Simulation summary

one Nb atom in Ru(0001) (substitutional site, top surface layer) by r²SCAN+rVV10 on rescaled rev-vdW-DF2 geometries (remark: the same calculation in rev-vdW-DF2 missed its lab check on pure metals) => E_f(Nb_Ru) with respect to solid Nb and Ru -1.04 eV, segregation energy relative to the equivalent site 4.2 Å below the surface (negative if this site is favored) -0.50 eV